{"formula": "SrMg5Bi4", "sg": "P-3m1", "case": "Lu atom occupying a Sr lattice site, substitution level 1/4", "xc": "HSE", "remark": "doubtful: the k-mesh, or the interpolation on it, may be too coarse", "calculated largest energy gap near the Fermi level [eV]": 0.418}
{"formula": "YbPb (101) surface", "sg": "P4/mmm", "case": "film thickness 8.3 Å", "xc": "r²SCAN+D3(BJ)", "remark": "doubtful", "density of states within about 0.2 eV of the Fermi energy [states/eV per atom]": 0.322}
{"formula": "HfMn2", "sg": "P63/mmc", "xc": "GGA-PBEsol", "lattice parameter a [Å]": 4.832, "lattice parameter c [Å]": 8.025, "density [g/cm^3]": 11.80, "nearest-neighbor distance averaged over all atoms [Å]": 2.533, "shortest interatomic distance d_min [Å]": 2.354, "observed": "a = 5.007, c = 8.237 Å (MgZn2 type (C14))"}
{"formula": "Sc4IrCu2Al", "sg": "R-3m", "case": "Ta atom occupying a Sc lattice site (next to 3 Al, 4 Cu, 1 Ir and 6 Sc), substitution level 1/16", "xc": "r²SCAN", "lattice parameter a [Å]": 4.606, "lattice parameter c [Å]": 22.73, "⟨d⟩ from the doped site to its 14 NNs [Å]": 2.980, "relative change in mean atomic volume [%]": -0.820}
{"formula": "Y2PTe", "sg": "R3m", "xc": "LDA", "density of states within about 0.4 eV of the Fermi energy [states/eV per atom]": 0.438}
{"formula": "BaLaNO (100) surface", "sg": "Pca2_1", "case": "film thickness 7.4 Å", "xc": "r²SCAN+D3(BJ)", "calculated E_gap [eV]": 0.98}
{"formula": "Li2TeCl6", "sg": "P-31m", "case": "two-dimensional (2D) nanosheet, 2-layer slab", "xc": "vdW-DF3-opt1", "electron band mass [mₑ]": 0.99}
{"formula": "double perovskite La2CoPtO6", "xc": "GGA-PBEsol", "magnetic moment per atom [μ_B/atom]": 0.30}
{"formula": "YFe6Si6 (10-11) surface", "sg": "P6/mmm", "case": "film thickness 3.7 Å", "xc": "GGA-PBEsol", "magnetic moment per atom [μ_B/atom]": 0.96}
{"formula": "lutetium orthoaluminate", "sg": "Imma", "case": "neutral Li interstitial, supercell of 40 atoms", "xc": "DSH", "calculated largest energy gap near the Fermi level [eV]": 6.207, "calculated energy of the lowest unoccupied state relative to the highest occupied state [eV]": 0.571, "net spin magnetisation per cell [Bohr magnetons]": 1, "maximum spin magnetic moment on a single atom [Bohr magnetons]": 0.114}
{"formula": "tristrontium aluminate (101) surface", "sg": "I4/mmm", "case": "film thickness 3.7 Å", "xc": "GGA-PBEsol", "surface energy σ [J/m²]": 0.97}
{"formula": "Hf4Zn5GaAl6", "sg": "Cm", "case": "far pair", "xc": "GGA-PBEsol", "remark": "doubtful: the average over energy may be far from the value at the Fermi level itself, and can even change the other way", "density of states within about 0.4 eV of the Fermi energy [states/eV per atom]": 0.273}